Computed values

r2SCAN+SOC predicts that VMoSi3Ge (Cm, No. 8) (biaxially strained by +4.5% in the (100) plane) has an electronic density of states near the Fermi level (within about 0.2 eV) of 0.366 states/eV per atom, an energy relative to the unstrained structure of 63.48 meV/atom and a mean in-plane normal stress in the tension-positive convention of 15.42 GPa. DFT-PBEsol gives BaPdAs2 (Cmcm) (on the lattice of BaPdSb2) (remark: without LO-TO splitting) a maximum zone-center phonon frequency (no LO-TO splitting) of 158 cm⁻¹. DFT-PBEsol gives La2AlCd (Cmmm, No. 65) a mean atomic volume of 27.5 Å^3/atom. DFT-r2SCAN predicts that LaZrAu2Ge2 (P-3m1, No. 164) has a theoretical density of 9.969 g/cm^3, a mean nearest-neighbor separation of 2.726 Å, a lattice constant a of 4.369 Å, a unit-cell parameter c of 7.751 Å and an average distance from the Au site to its 7 nearest neighbors of 2.837 Å.